Computed values

At the r²SCAN level, cubic In<sub>2</sub>O<sub>3</sub> (space group Ia-3) in which Te replaces 3.12% of the In atoms (9.5×10²⁰ cm⁻³) (neutral dopants periodically arranged on sites of symmetry 3 with 6-fold oxygen coordination, undoped lattice constants from r2SCAN, SOC omitted) (remark: the same calculation in HSE06 missed its lab check; another form is close in energy, and other methods may prefer it) shows an optical bandgap increase with E<sub>F</sub> raised rigidly in the undoped host bands to give the same electron count of 1.221 eV, an optical effective mass m*<sub>opt</sub> from rigidly filling the undoped host's conduction band with as many electrons of 0.389 m_e and an unscreened plasma frequency ħω_p (rigid-band model of the undoped host, same electron density) of 1.84 eV.
According to HSE06 on r2SCAN geometries, Cd-doped GaAlAs<sub>2</sub> (P-4m2, 6.25% of Al sites substituted, 6.8×10²⁰ cm⁻³) (ordered alloy phase, periodic dopants in the neutral charge state, undoped r2SCAN lattice vectors, spin-orbit effects omitted) (remark: this method missed its lab check) has a blue shift of the absorption edge of 0.129 eV, an optical m* for p-type carriers of 0.489 m_e and a plasma energy E<sub>p</sub> without background dielectric screening of 1.39 eV.
According to HSE06 on r2SCAN geometries, Se-site-doped ZnSe (F-43m) with 6.9×10²⁰ N atoms per cm³ (3.12% of that sublattice) (non-SOC calculation, ordered array of neutral impurities, host at its undoped r2SCAN lattice constants) (remark: this method missed its lab check) has an optical band gap widening of the undoped host with the same number of holes in the rigid-band model of 0.279 eV, a m<sub>opt</sub> (pristine host, rigid-band model, equal hole density) of 0.672 m_e and a rigid-band unscreened plasma energy of the pristine host at equal hole density of 1.19 eV.
At the r²SCAN level, In-site-doped InSb (F-43m) with 4.5×10²⁰ Hg atoms per cm³ (3.12% of that sublattice) (neutral dopants in a periodic supercell, lattice constants fixed at the undoped r2SCAN+rVV10 values, without SOC) (remark: the same calculation in HSE06 missed its lab check) shows an optical band gap widening of the undoped host with the same number of holes in the rigid-band model of 0.404 eV, a m<sub>opt</sub> (pristine host, rigid-band model, equal hole density) of 0.375 m_e and a rigid-band unscreened plasma energy of the pristine host at equal hole density of 1.29 eV.